Calculated properties

When orthorhombic CdAg2GeS2Se2 (Fmm2) is calculated with HSE06 hybrid DFT, the lattice constant a is 8.043 angstrom, the lattice constant b is 8.252 angstrom, the c is 12.00 angstrom, the crystallographic density Dx is 5.194 g/cm^3, the ⟨dNN⟩ is 2.394 angstrom and the average distance between Ge and its 4 nearest neighbours is 2.303 angstrom.
When a Cl atom occupying an O lattice site (next to 1 Be) in monoclinic BeK2O2 (P21/c) (1/16 substitution) is calculated with DFT (PBEsol), the lattice constant a is 7.207 angstrom, the lattice constant b is 5.890 angstrom, the c is 10.52 angstrom, the average distance from the dopant site to its nearest neighbor is 2.046 angstrom and the volume change per atom is 8.987 %.
When monoclinic AuCs4HCl2 (P2/m) is calculated with HSE06 hybrid DFT, the lattice constant a is 8.636 angstrom, the lattice constant b is 4.967 angstrom and the c is 8.633 angstrom.
When a Bi atom occupying a Ti lattice site (10-fold site) in tetragonal Cu4Ti3 (I4/mmm) (1/15 substitution) is calculated with r2SCAN meta-GGA, the lattice constant a is 3.118 angstrom, the c is 20.12 angstrom, the average distance from the impurity site to the 10 nearest atoms is 2.792 angstrom and the volume change per atom is 1.961 %.